SrTaAsO6 in P312 by HSE06 hybrid DFT => electron effective mass 0.62 m_0
monoclinic Ta-Nb compound TaNb10 in C2/m, +1.5% biaxial strain in the (001) plane by GFN1-xTB (tight binding) => atomic volume 19.1 Å³ per atom
trigonal In6N4PAs in P3m1 by N12 => atomic volume 18.6 Å³ per atom
hexagonal Mn4GaC2As in P-6m2, at 4.5 GPa by r2SCAN meta-GGA => lattice constant a 2.957 angstrom, c-axis lattice parameter 11.70 angstrom, density 7.276 g/cm3, mean distance to the closest neighbouring atom 2.129 angstrom, shortest C–X distance (X in the first shell) 1.977 angstrom, longest center-to-vertex distance in the C coordination polyhedron 2.008 angstrom